First-principles data

* Al$_{2}$SnO$_{5}$ (Cmcm, no. 63): r²SCANh computed direct band gap 5.13 eV, density 4.84 g cm⁻³, energy relative to competing phases 101 meV atom⁻¹
* Sr$_{6}$Sn$_{2}$ON (Fm-3m, no. 225): DFT-r2SCAN V/N 27.9 Å³ per atom